DFT results

When the half-slipped configuration for 1/6[11-2] slip on (111) in a random fcc Ir₀.₅Pt₀.₅ alloy (neglecting segregation) is calculated with r2SCAN (remark: not checked against measurements), the generalised stacking fault energy is 419 mJ/m².
We ran RPBE on r2SCAN geometries on the half-slipped configuration for 1/6[11-2] slip on (111) in a random fcc Al₀.₉₁₇Ag₀.₀₈₃ alloy (neglecting segregation) (remark: not checked against measurements) and found that its generalised stacking fault energy is 144 mJ/m².
When the midpoint of the slip by 1/6[11-2] on (111) in Al [Fm-3m] (in a short supercell) is calculated with r2SCAN (remark: not checked against measurements), the GSFE is 209 mJ/m².
We ran RPBE on r2SCAN geometries on the half-slipped configuration for 1/6[11-2] slip on (111) in a random fcc Cu₀.₅Pt₀.₅ alloy (neglecting segregation) (remark: not checked against measurements) and found that its generalised stacking fault energy is 211 mJ/m².
When the half-slipped configuration for 1/6[11-2] slip on (111) in a random fcc Ag₀.₂₅Au₀.₇₅ alloy (neglecting segregation) is calculated with RPBE on r2SCAN geometries (remark: not checked against measurements), the generalised stacking fault energy is 80.8 mJ/m².
We ran RPBE on r2SCAN geometries on the half-slipped configuration for 1/6[11-2] slip on (111) in a random fcc Ag₀.₇₅Mg₀.₂₅ alloy (neglecting segregation) (remark: not checked against measurements) and found that its generalised stacking fault energy is 76.3 mJ/m².
We ran PBEsol on r2SCAN geometries on the half-slipped configuration for 1/6[11-2] slip on (111) in a random fcc Al₀.₈₃₃Ag₀.₁₆₇ alloy (neglecting segregation) (remark: not checked against measurements) and found that its generalised stacking fault energy is 167 mJ/m².